Calculated properties

Compound	Space group	System	Method	Remark	Result
alpha-quartz SiO2	P3221	boron–hafnium complex (BSi–HfSi), charge 0, spin 1/2, about C1 symmetry, nucleus: O with 1 B at 1.49 Å and 1 Si at 1.65 Å, 2.09 Å from the atom with the most spin	r2SCAN on HSE06 geometries	-	quadrupole coupling eQVzz/h of ¹⁷O 7.90 MHz; net spin on the atom (in its Voronoi cell) 0.408 electrons
monoclinic ZrO2	P21/c	ruthenium on the zirconium site (RuZr), charge +2, spin 1, about C1 symmetry, nucleus: O with 1 Ru at 1.84 Å and 2 Zr at 2.29 to 2.30 Å, 1.84 Å from the atom with the most spin	r2SCAN on HSE06 geometries	the ground state is unsure	quadrupole coupling eQVzz/h of ¹⁷O -5.28 MHz; net spin on the atom (in its Voronoi cell) 0.178 electrons
baddeleyite-type HfO2	-	niobium–strontium complex (NbHf–SrHf), charge 0, spin 1/2, about C1 symmetry, nucleus: O with 2 Hf at 2.03 to 2.09 Å, 1 O at 2.08 Å and 1 Sr at 2.37 Å, with the most spin	r2SCAN on HSE06 geometries	this charge is never the stable one	quadrupole coupling eQVzz/h of ¹⁷O -8.08 MHz; net spin on the atom (in its Voronoi cell) 0.517 electrons
rutile GeO2	P42/mnm	zinc on the germanium site (ZnGe), charge +1, spin 3/2, about C2h symmetry, nucleus: O with 3 Ge at 1.89 to 1.90 Å, 2.62 Å from the atom with the most spin, mean of 4 alike	r2SCAN on HSE06 geometries	-	quadrupole coupling eQVzz/h of ¹⁷O 7.04 MHz; net spin on the atom (in its Voronoi cell) 0.047 electrons
ordered Hf0.5Zr0.5O2	Pc	lanthanum–vacancy complex (LaHf–VO), polar orthorhombic phase, Hf and Zr in alternate (001) planes, charge 0, spin 1/2, on the O site with 2 Hf and 1 Zr at a mean 2.11 Å, about C1 symmetry, nucleus: O with 2 Hf at 2.08 to 2.33 Å and 2 Zr at 2.17 to 2.23 Å, 2.23 Å from the atom with the most spin	HSE06	the sign means little, as η is near 1	quadrupole coupling eQVzz/h of ¹⁷O -0.93 MHz; field-gradient asymmetry η 0.99
antiferrodistortive SrTiO3	-	osmium on the titanium site (OsTi), charge 0, spin 1, about C1 symmetry, nucleus: O with 1 Ti at 1.93 Å, 1 Os at 2.00 Å and 4 Sr at 2.72 to 2.81 Å, 2.0 Å from the atom with the most spin	r2SCAN on HSE06 geometries	some of the distortion may be the host's own	quadrupole coupling eQVzz/h of ¹⁷O -3.86 MHz; net spin on the atom (in its Voronoi cell) 0.056 electrons
periclase (MgO)	-	boron–boron complex (BMg–BMg), charge +1, spin 1/2, about C2 symmetry, nucleus: O with 6 Mg at 2.08 to 2.20 Å, 2.79 Å from the atom with the most spin, mean of 2 alike	r2SCAN on HSE06 geometries	this charge is never the stable one	quadrupole coupling eQVzz/h of ¹⁷O 0.66 MHz; net spin on the atom (in its Voronoi cell) 0.001 electrons
hexagonal La2O3	P-3m1	nickel on the lanthanum site (NiLa), charge +1, spin 2, about Cs symmetry, nucleus: O with 1 Ni at 1.86 Å and 3 La at 2.52 to 2.67 Å, 1.86 Å from the atom with the most spin, mean of 2 alike	r2SCAN on HSE06 geometries	a lower, rearranged state exists	quadrupole coupling eQVzz/h of ¹⁷O -3.18 MHz; net spin on the atom (in its Voronoi cell) 0.329 electrons
corundum (Al2O3)	-	hafnium–zirconium complex (HfAl–ZrAl), charge +1, spin 1/2, about C3 symmetry, nucleus: O with 2 Al at 1.86 to 1.87 Å, 1 Hf at 2.13 Å and 1 Zr at 2.18 Å, 2.18 Å from the atom with the most spin, mean of 3 alike	r2SCAN on HSE06 geometries	-	quadrupole coupling eQVzz/h of ¹⁷O -2.83 MHz; net spin on the atom (in its Voronoi cell) 0.052 electrons
bixbyite In2O3	Ia-3	Al on In's site next to Ga on In's site, charge +1, spin 1/2, on the In site with 6 O at a mean 2.18 Å and the In site with 6 O at a mean 2.19 Å, about C1 symmetry, nucleus: O with 4 In at 2.12 to 2.27 Å, 2.71 Å from the atom with the most spin	r2SCAN on HSE06 geometries	-	quadrupole coupling eQVzz/h of ¹⁷O -1.32 MHz; net spin on the atom (in its Voronoi cell) 0.080 electrons
zircon (ZrSiO4)	-	fluorine–nitrogen complex (FO–NO), charge -1, spin 1/2, about Cs symmetry, nucleus: O with 1 Si at 1.61 Å and 2 Zr at 2.19 to 2.21 Å, 2.21 Å from the atom with the most spin, mean of 2 alike	r2SCAN on HSE06 geometries	this charge is never the stable one; the sign means little, as η is near 1	quadrupole coupling eQVzz/h of ¹⁷O -2.53 MHz
zinc-blende GaP	F-43m	oxygen–zinc complex (OP–ZnGa), charge -1, spin 1/2, about Cs symmetry, nucleus: O with 2 Ga at 1.94 Å and 1 Zn at 2.12 Å, part of the defect, 2.75 Å from the atom with the most spin	r2SCAN on HSE06 geometries	this charge is never the stable one	quadrupole coupling eQVzz/h of ¹⁷O 5.16 MHz; net spin on the atom (in its Voronoi cell) 0.102 electrons